[PBEsol] elpasolite InNaCs2Cl6: Hill-averaged shear modulus G_H = 11.90 GPa, E_VRH = 30.17 GPa, C11 = 42.89 GPa, C12 = 11.04 GPa, C44 = 9.78 GPa